Calculated properties

With r2SCAN, we obtain for V13S24 [C2/m] a density of 3.57 g/cm³, an energy above competing phases of 22 meV/atom, a cohesive energy of 4.64 eV/atom and a states at Fermi level of 0.27 per eV per atom.

With r²SCAN+rVV10, we obtain for the (010) Ti<sub>3</sub>Bi<sub>2</sub>K<sub>2</sub>O<sub>10</sub> surface [No. 41] (against: CdTe) a semilocal ionisation energy of 3.93 eV and a semilocal electron affinity of 0.95 eV.

With RPA, on RPBE's structures, we obtain for the (0001) BiPd<sub>3</sub>SbTe<sub>2</sub> surface [No. 156] (sites: 1) an adsorption energy of O in the RPA of 1.27 eV, an adsorption energy of OH in the RPA of 0.57 eV and an adsorption energy of O less that of OH in the RPA of 0.70 eV.

Calculations on TlMn3Al7SnTe16 [P1] with HSE06 yield a volume of 33 Å³ per atom.

With r2SCAN, we obtain for Ni<sub>2</sub>Li<sub>2</sub>B [No. 71] a computed band gap of 0.0 eV.

Calculations on Nb<sub>9</sub>Ti<sub>4</sub>Hf<sub>3</sub>Ge<sub>8</sub>C<sub>12</sub> [No. 160] with r2SCAN yield a bulk modulus of 194 GPa.

Calculations on Y2SbO2 [I4/mmm] with r2SCAN yield a volume of 20 Å³ per atom.

With r²SCAN+rVV10, we obtain for Bi2Cu2Se5 [P3m1] (no spin) a volume of 25 Å³ per atom.